Computed values

formula  space group  functional  remark  ΔH_f [eV per atom]  experiment
ilmenite-type zinc metastannate  -  DFT-LDA  doubtful: it includes the strain energy of another functional's geometry  -1.72  -
MgBi2Te4  R-3m  GAM  doubtful: it includes the strain energy of another functional's geometry  -0.15  -
LaIr2  Fd-3m  rMS-RPBEl  doubtful: it includes the strain energy of another functional's geometry  -0.68  -
Cd4Mg3O8Zn  No. 25  HSE06 hybrid DFT  doubtful: it includes the strain energy of another functional's geometry  -1.70  -
Pb2SSc6  No. 164  DFT (PBEsol)  -  -0.69  -
AgRhTi4  No. 123  vdW-DF3-opt2  doubtful: it includes the strain energy of another functional's geometry  -0.35  -
Cd2HgSe2Te  No. 156  r2SCAN+D3(BJ)  -  -0.51  -
Ag2SiTe3  No. 44  PBEsol+D3(BJ)  doubtful: it includes the strain energy of another functional's geometry  0.10  -
CdSSeZn  No. 31  DFT (PBEsol)  -  -0.66  -
lithium hexafluorogermanate (Li2GeF6)  No. 136  HSE06 hybrid DFT  -  -2.86  -
Co5NiAl6  Immm  r2SCAN meta-GGA  doubtful: it includes the strain energy of another functional's geometry  -0.59  -
Al2CoRh  No. 225  WC  doubtful: it includes the strain energy of another functional's geometry  -0.82  -
GaNbO4  Pnc2  LAK  doubtful: it includes the strain energy of another functional's geometry  -2.67  -
As3Fe2Ti4  No. 38  HSE06 hybrid DFT  doubtful  -0.75  -
BeAg2I4  I-42m  SCAN+rVV10  doubtful: it includes the strain energy of another functional's geometry  -0.59  -
CsF2  No. 139  SevenNet-l3i5 (machine-learned potential)  doubtful: it relaxed to a cell whose proportions differ from the given one's by over 8%  -1.89  -
HfS4W  No. 4  r2SCAN meta-GGA  doubtful: it includes the strain energy of another functional's geometry  -0.92  -
Al5As7Ga3P  No. 6  PET-OMAD-S (machine-learned potential)  -  -0.40  -
Au3Sn3Zn  No. 148  HSE06 hybrid DFT  doubtful: it includes the strain energy of another functional's geometry  -0.04  -
GaMgPd  No. 189  DFT-LDA  doubtful: it includes the strain energy of another functional's geometry  -0.61  -
Mn2O6Ti  No. 162  DFT (PBEsol)  not the ground state  -2.20  -
CdSbO2F  P21/m  r2SCAN+D4  -  -1.75  -
PdSn2SrZn  No. 129  r2SCAN+D3(BJ)  -  -0.61  -
Al3CoTa2  No. 194  DFT (PBEsol)  -  -0.42  -
GeOSr3  No. 74  OFR2  -  -1.50  -
VN  I41md  WC  doubtful: it includes the strain energy of another functional's geometry  -1.36  VN (face centred cubic, Fm-3m): formation enthalpy = -218 kJ/mol
BeHg3S4  No. 215  optB86b-vdW  -  -0.41  -
AlInPSb  No. 156  LAK  doubtful: it includes the strain energy of another functional's geometry  -0.37  -
Mo3Al2C  P4132  r2SCAN-L  doubtful: it includes the strain energy of another functional's geometry  -0.22  -
LaNi4Si2  I4/mcm  r2SCAN+rVV10  -  -0.58  -
CuAu3Ag2In4Sn2  Fmm2  DFT-LDA  -  -0.11  -
Ba2SnPbRh2Ge4  Amm2  revTPSS  doubtful: it includes the strain energy of another functional's geometry  -0.57  -